First-principles data

According to PET-OMat-S (machine-learned potential), a Pd dopant on a Cu site in trigonal Cu-Al compound Cu2Al3 in P-3m1 (1/12 substitution) has a substitution energy of -1.7 eV.
According to r2SCAN+SOC, Zn substituting for Ga in Nb4InGaB2 in P-6m2 (1 in 4) has a substitution energy of 0.9 eV.
According to mBEEF, an I dopant on a Se site in monoclinic AgMgO6Se2 in C2/m (1/6 substitution) (remark: doubtful: it includes the strain energy of another functional's geometry) has a substitution energy of 1.4 eV.
At the HSE06 hybrid DFT level, a N dopant on a C site in orthorhombic CSi5 in Cmc21 (1/6 substitution) (remark: doubtful: it includes the strain energy of another functional's geometry) shows a substitution energy of -1.0 eV.